Computed values

Zr₃MnNi₈ (R3m, rhombohedral); DFT-r2SCAN; mean atomic volume: 13.3 Å3/atom